Calculated properties

Within a learned potential, on a structure that the potential relaxed and DFT didn't, Ta2Ni4Ir3Se (I4/mmm) is found to have a volume after relaxation with a machine-learning interatomic potential instead of DFT of 14.48 Å³ per atom, a formation energy from a machine-learning potential on its own relaxed structure without DFT relaxation of -0.464 eV/atom and a ML-potential decomposition energy (negative if stable, structure relaxed by the potential and not by DFT) of 47 meV/atom.